[PET-MAD-S 1.6 (machine-learned potential)] IrLaPd in Imma: isotropic shear modulus μ (Hill approximation) = 29.81 GPa, Young's modulus (Voigt–Reuss–Hill average) = 82.93 GPa, ν (Hill average) = 0.391, longitudinal wave velocity of the polycrystalline aggregate = 3.660 km/s, isotropic aggregate VS = 1.547 km/s, Debye temperature derived from elastic moduli = 193.7 K
[EAM (force field)] Cu₂Fe₂Ni₂Pt in C2/m: isotropic shear modulus μ (Hill approximation) = 54.52 GPa, Young's modulus (Voigt–Reuss–Hill average) = 146.8 GPa, ν (Hill average) = 0.346, longitudinal wave velocity of the polycrystalline aggregate = 4.524 km/s, isotropic aggregate VS = 2.195 km/s, Debye temperature derived from elastic moduli = 324.8 K
[SevenNet-0 (machine-learned potential)] K₂MnF₄ (dipotassium manganese tetrafluoride) in I4/mmm: isotropic shear modulus μ (Hill approximation) = 15.07 GPa, Young's modulus (Voigt–Reuss–Hill average) = 39.70 GPa, elastic constant C11 = 67.68 GPa, elastic constant C12 = 16.60 GPa, elastic constant C13 = 21.69 GPa, elastic constant C33 = 70.44 GPa
[EAM (force field)] Cu₆Pt in R3̄: isotropic shear modulus μ (Hill approximation) = 57.81 GPa, Young's modulus (Voigt–Reuss–Hill average) = 153.1 GPa, elastic constant C11 = 245.7 GPa, elastic constant C12 = 105.8 GPa, elastic constant C13 = 86.23 GPa, elastic constant C33 = 260.5 GPa
[MACE-MPA-0 (machine-learned potential)] In3GaP2Sb2 in Pm: isotropic shear modulus μ (Hill approximation) = 19.49 GPa, Young's modulus (Voigt–Reuss–Hill average) = 51.35 GPa, ν (Hill average) = 0.317, Vickers hardness HV from an empirical formula = 2.944 GPa, longitudinal wave velocity of the polycrystalline aggregate = 3.817 km/s, isotropic aggregate VS = 1.975 km/s
[MACE-MPA-0 (machine-learned potential)] Ba₃InO in Pm3̄m: isotropic shear modulus μ (Hill approximation) = 18.65 GPa, Young's modulus (Voigt–Reuss–Hill average) = 46.74 GPa, elastic constant C11 = 53.19 GPa, elastic constant C12 = 20.77 GPa, elastic constant C44 = 20.48 GPa, ν (Hill average) = 0.253
[MACE-MPA-0 (machine-learned potential)] CdCN2 in R-3m: isotropic shear modulus μ (Hill approximation) = 23.21 GPa, Young's modulus (Voigt–Reuss–Hill average) = 64.10 GPa, elastic constant C11 = 102.0 GPa, elastic constant C12 = 62.43 GPa, elastic constant C13 = 77.15 GPa, elastic constant C33 = 237.0 GPa
[Stillinger-Weber (force field)] SSeTe₂Zn₄ in I4̄2m: isotropic shear modulus μ (Hill approximation) = 32.87 GPa, Young's modulus (Voigt–Reuss–Hill average) = 87.01 GPa, elastic constant C11 = 121.9 GPa, elastic constant C12 = 73.37 GPa, elastic constant C13 = 62.68 GPa, elastic constant C33 = 103.7 GPa
[SevenNet-l3i5 (machine-learned potential)] AlCu₂GaY in I4mm: isotropic shear modulus μ (Hill approximation) = 20.25 GPa, Young's modulus (Voigt–Reuss–Hill average) = 56.30 GPa, elastic constant C11 = 122.7 GPa, elastic constant C12 = 58.19 GPa, elastic constant C13 = 78.78 GPa, elastic constant C33 = 92.55 GPa
[MACE-MPA-0 (machine-learned potential)] Au₄Bi₄Cu in I4̄2m: isotropic shear modulus μ (Hill approximation) = 9.96 GPa, Young's modulus (Voigt–Reuss–Hill average) = 28.47 GPa, elastic constant C11 = 100.7 GPa, elastic constant C12 = 49.54 GPa, elastic constant C13 = 49.65 GPa, elastic constant C33 = 109.0 GPa
[PET-OMAD-S (machine-learned potential)] IrLa₄S₂Se in P2/m: isotropic shear modulus μ (Hill approximation) = 15.82 GPa, Young's modulus (Voigt–Reuss–Hill average) = 44.60 GPa, ν (Hill average) = 0.410, longitudinal wave velocity of the polycrystalline aggregate = 3.799 km/s, isotropic aggregate VS = 1.486 km/s, Debye temperature derived from elastic moduli = 169.7 K
[MACE-MPA-0 (machine-learned potential)] FeNi₆Sn in P4/mmm: isotropic shear modulus μ (Hill approximation) = 87.34 GPa, Young's modulus (Voigt–Reuss–Hill average) = 226.8 GPa, elastic constant C11 = 268.0 GPa, elastic constant C12 = 144.4 GPa, elastic constant C13 = 150.4 GPa, elastic constant C33 = 259.6 GPa
[PET-OMAD-S (machine-learned potential)] Cd₃SSn₃Te₅ in Cm: isotropic shear modulus μ (Hill approximation) = 19.95 GPa, Young's modulus (Voigt–Reuss–Hill average) = 51.93 GPa, ν (Hill average) = 0.301, longitudinal wave velocity of the polycrystalline aggregate = 3.216 km/s, isotropic aggregate VS = 1.715 km/s, Debye temperature derived from elastic moduli = 188.3 K
[PET-MAD-S 1.6 (machine-learned potential)] Ag₁₂AuGa₃ in Fmm2: isotropic shear modulus μ (Hill approximation) = 25.64 GPa, Young's modulus (Voigt–Reuss–Hill average) = 69.91 GPa, ν (Hill average) = 0.363, longitudinal wave velocity of the polycrystalline aggregate = 3.396 km/s, isotropic aggregate VS = 1.574 km/s, Debye temperature derived from elastic moduli = 205.1 K
[PET-OMAD-S (machine-learned potential)] Y2WMoSi2C in Cm: isotropic shear modulus μ (Hill approximation) = 66.28 GPa, Young's modulus (Voigt–Reuss–Hill average) = 172.1 GPa, ν (Hill average) = 0.298, longitudinal wave velocity of the polycrystalline aggregate = 5.629 km/s, isotropic aggregate VS = 3.017 km/s, Debye temperature derived from elastic moduli = 389.1 K
[MACE-MPA-0 (machine-learned potential)] GaLiPdZr in P4̄3m: isotropic shear modulus μ (Hill approximation) = 33.43 GPa, Young's modulus (Voigt–Reuss–Hill average) = 89.30 GPa, elastic constant C11 = 111.4 GPa, elastic constant C12 = 80.14 GPa, elastic constant C44 = 55.28 GPa, ν (Hill average) = 0.336